compound; system; method; remark; overall reaction energy (isolated reactants to isolated products) [eV]; energy of the adsorbed products relative to the separated reactants [eV]; desorption energy of the gas-phase product [eV]
amorphous Si2N2O with 1.7 NH2, 3.4 OH and 3.4 NH per nm²; "etch step (*NH)(*O)SiF2 + HF(g) + HF(g) → (*O)SiF3···*NH2 + HF(g) (HF adding across the Si-N back bond, with a second HF as the proton's relay; once the site has reacted with 1 HF), at the Si that starts bonded to F at 1.58, F at 1.60, O at 1.62 and N at 1.68 Å, 1.18 nm² cell"; RPBE//r²SCAN+rVV10; "not checked against measurements; its edge-sharing tetrahedra may be unusually reactive; one patch of a glass that a learned potential made; one site of one small amorphous model; the surface is metastable, as it has a lower form"; 0.19; -0.09; 0.28